Simulation summary

κ-carbide AlCo3C was studied in SevenNet-l3i5 (machine-learned potential), where its frequency of the lowest Γ-point optical mode (negative values denote imaginary frequencies) equals 108.2 1/cm.
TiSrO2Se (space group Pmm2, no. 25) (under an applied pressure of 5 GPa) was studied in LDA, where its frequency of the lowest Γ-point optical mode (negative values denote imaginary frequencies) equals -124.2 1/cm.
Sc2ZnO4 spinel was studied in PBEsol, where its frequency of the lowest Γ-point optical mode (negative values denote imaginary frequencies) equals 109.0 1/cm, its mean electronic dielectric constant ε∞ equals 4.553, its n∞ (orientational average) equals 2.134 and its birefringence n∥ − n⊥ relative to the optic axis equals 0.000.
Within PBEsol, 3C-SiC (space group F-43m) (-1% biaxial strain in the (001) plane) is found to have a frequency of the lowest Γ-point optical mode (negative values denote imaginary frequencies) of 796.6 1/cm, a mean electronic dielectric constant ε∞ of 7.039, a n∞ (orientational average) of 2.653 and a birefringence n∥ − n⊥ relative to the optic axis of 0.011. In experiments on unstrained SiC (3C, F-43m), the electronic permittivity is 6.52 (300 K). In experiments on unstrained SiC (phase not stated), the size of the birefringence is 0.043 (visible). In experiments on unstrained SiC (zincblende, F-43m), the refractive index is 2.6.
Within LDA, GeSSe (space group P3m1, no. 156) (keeping the SnSSe lattice) is found to have a frequency of the lowest Γ-point optical mode (negative values denote imaginary frequencies) of 130.6 1/cm.
Within PBEsol, GaBP2 (space group P3m1, no. 156) (+1% isotropic strain within the (0001) plane) is found to have a frequency of the lowest Γ-point optical mode (negative values denote imaginary frequencies) of 115.2 1/cm.
Within MACE-MPA-0 (machine-learned potential), ZrHfSi2O8 (space group I-4m2, no. 119) (under an applied pressure of 12 GPa) is found to have a frequency of the lowest Γ-point optical mode (negative values denote imaginary frequencies) of 107.0 1/cm.
2H-ScCuO2 (space group P63/mmc) (+1.2% biaxial strain in the (10-10) plane) was studied in PET-OMat-S+D3(BJ) (machine-learned potential), where its frequency of the lowest Γ-point optical mode (negative values denote imaginary frequencies) equals 34.78 1/cm.
NbCa3CAs2 (space group P-6m2, no. 187) was studied in MACE-MPA-0 (machine-learned potential), where its frequency of the lowest Γ-point optical mode (negative values denote imaginary frequencies) equals 41.47 1/cm.
ordered Mg0.5Hg0.5O (space group P3m1, no. 156) was studied in r²SCAN+D4, where its frequency of the lowest Γ-point optical mode (negative values denote imaginary frequencies) equals 34.60 1/cm.
Within PBE, LiCNi3 (space group Pm-3m, no. 221) is found to have a frequency of the lowest Γ-point optical mode (negative values denote imaginary frequencies) of 136.1 1/cm.
Within PET-OMAD-S (machine-learned potential), Ba2SbI (space group P4/mmm) (+1.6% biaxial strain in the (001) plane) is found to have a frequency of the lowest Γ-point optical mode (negative values denote imaginary frequencies) of 31.39 1/cm.
Within GFN1-xTB (tight binding), Ga3PAs2 (space group Cm, no. 8) (uniaxial [010] strain of +2%) is found to have a frequency of the lowest Γ-point optical mode (negative values denote imaginary frequencies) of 54.37 1/cm.
Within PBE+D3(BJ), 1T-SnSe2 (uniaxial [1-100] strain of -2%) is found to have a frequency of the lowest Γ-point optical mode (negative values denote imaginary frequencies) of 121.8 1/cm.
zinc-blende CdS (space group F-43m) (+0.75% biaxial strain in the (110) plane) was studied in PBEsol, where its frequency of the lowest Γ-point optical mode (negative values denote imaginary frequencies) equals 230.7 1/cm.
Within r²SCAN, Zn2CdSeTe2 (space group Cm, no. 8) (keeping the CdZn2STe2 lattice) is found to have a frequency of the lowest Γ-point optical mode (negative values denote imaginary frequencies) of 40.27 1/cm.
Within PBEsol, a two-dimensional structure of GeSe is found to have a frequency of the lowest Γ-point optical mode (negative values denote imaginary frequencies) of 75.27 1/cm.
MoNa2O4 (space group Cmcm, no. 63) was studied in r²SCAN, where its frequency of the lowest Γ-point optical mode (negative values denote imaginary frequencies) equals 34.43 1/cm.
PdPtBr8 (space group Imm2, no. 44) was studied in PET-MAD-S 1.6 (machine-learned potential), where its frequency of the lowest Γ-point optical mode (negative values denote imaginary frequencies) equals 22.49 1/cm.
Within PET-MAD-S 1.6 (machine-learned potential), InSc2YN4 (space group I4/mmm, no. 139) (uniaxial [100] strain of +2.25%, laterally clamped) is found to have a frequency of the lowest Γ-point optical mode (negative values denote imaginary frequencies) of 116.4 1/cm.
Within SevenNet-l3i5 (machine-learned potential), Co3Cd3Mg2O8 (space group Pm, no. 6) (remark: not the ground state) is found to have a frequency of the lowest Γ-point optical mode (negative values denote imaginary frequencies) of 44.64 1/cm.
ordered RbCl0.8I0.2 (space group P4/mmm, no. 123) was studied in PET-MAD-S 1.6 (machine-learned potential), where its frequency of the lowest Γ-point optical mode (negative values denote imaginary frequencies) equals -41.51 1/cm.
Within EAM (force field), PtCo (space group Imm2, no. 44) is found to have a frequency of the lowest Γ-point optical mode (negative values denote imaginary frequencies) of 85.66 1/cm.
Within SevenNet-l3i5 (machine-learned potential), ZnHgMg2O4 (space group P4mm, no. 99) is found to have a frequency of the lowest Γ-point optical mode (negative values denote imaginary frequencies) of 49.72 1/cm.
Within Stillinger-Weber (force field), ordered Cd0.5Hg0.5Te (space group P3m1, no. 156) (+2% isotropic strain within the (0001) plane) is found to have a frequency of the lowest Γ-point optical mode (negative values denote imaginary frequencies) of 45.09 1/cm.
Within PBE, HfZrGe2O8 (space group C222) is found to have a frequency of the lowest Γ-point optical mode (negative values denote imaginary frequencies) of 106.9 1/cm.
Ga4In4S3Se5 (space group P3m1, no. 156) was studied in PET-OMat-S+D3(BJ) (machine-learned potential), where its frequency of the lowest Γ-point optical mode (negative values denote imaginary frequencies) equals 12.12 1/cm.
Within PET-OMAD-S (machine-learned potential), RbInS2 (space group I-42d) is found to have a frequency of the lowest Γ-point optical mode (negative values denote imaginary frequencies) of 46.74 1/cm.
Within PET-MAD-S 1.6 (machine-learned potential), AlWN2 (space group P6_3/mmc, no. 194) is found to have a frequency of the lowest Γ-point optical mode (negative values denote imaginary frequencies) of 87.74 1/cm.
AlInGa2O6 (space group P-3m1) was studied in PBEsol, where its frequency of the lowest Γ-point optical mode (negative values denote imaginary frequencies) equals 97.10 1/cm.
Si3C5 (space group P-43m, no. 215) (-1.5% isotropic strain within the (001) plane) was studied in Tersoff (force field), where its frequency of the lowest Γ-point optical mode (negative values denote imaginary frequencies) equals 724.4 1/cm.
ordered Si0.5Ge0.5 (space group P-3m1, no. 164) was studied in GFN1-xTB (tight binding), where its frequency of the lowest Γ-point optical mode (negative values denote imaginary frequencies) equals 67.55 1/cm.